First-principles data

According to DFT-r2SCAN, the (110) surface of Au3Ag7 in C2/m (7.8 Å film) has a WF of 4.3 eV.
At the DFT-HSE06 level, the (10-10) surface of MgScGa in P-62m (6.0 Å film) shows a WF of 3.0 eV.
At the r²SCAN+D3(BJ) level, the (11-20) surface of Sr2RhZn in R3m (8.6 Å film) shows a WF of 2.7 eV.
According to DFT-PBEsol, a film with its surfaces parallel to the (100) planes of Pt4Ni4Ga (~8 Å thick, indexed on the ordered crystal's axes, outermost Ni replaced by Au) has a WF of 5.2 eV.